HSE06 hybrid DFT predicts that lutetium replacing hafnium next to titanium replacing hafnium (Lu_Hf–Ti_Hf) in monoclinic hafnium oxide (charge +1, spin 1, about C1 symmetry, nucleus: Ti with 7 O at 1.82 to 2.22 Å, part of the defect, 2.08 Å from the atom with the most spin) (remark: not checked against measurements) has a nuclear quadrupole coupling constant CQ of ⁴⁷Ti of 24.9 MHz and a nuclear quadrupole coupling asymmetry η of 0.66. DD-PBE0 on HSE06 geometries predicts that calcium replacing gallium next to titanium replacing gallium (Ca_Ga–Ti_Ga) in β-gallium oxide (charge +1, spin 1/2, on the Ga site with 6 O at a mean 2.00 Å and the Ga site with 6 O at a mean 2.00 Å, about C1 symmetry, nucleus: Ti with 6 O at 1.81 to 2.11 Å, part of the defect, 5.12 Å from the atom with the most spin) (remark: not checked against measurements) has a nuclear quadrupole coupling constant CQ of ⁴⁷Ti of 12.9 MHz. HSE06 hybrid DFT gives molybdenum replacing titanium (Mo_Ti) in rutile titanium dioxide (charge 0, spin 1, about C2h symmetry, nucleus: Ti with 6 O at 1.89 to 2.00 Å, 2.97 Å from the atom with the most spin, mean of 2 alike) (remark: not checked against measurements) a nuclear quadrupole coupling constant CQ of ⁴⁷Ti of 17.5 MHz and a nuclear quadrupole coupling asymmetry η of 0.89. PBEsol on HSE06 geometries gives Al on Zr's site next to Ti on Hf's site in HfZrO4 [Pc] (polar orthorhombic phase, Hf and Zr in alternate (001) planes, charge -2, spin 1/2, about C1 symmetry, nucleus: Ti with 6 O at 2.02 to 2.20 Å, part of the defect and with the most spin) (remark: not checked against measurements) a nuclear quadrupole coupling constant CQ of ⁴⁷Ti of 41.2 MHz.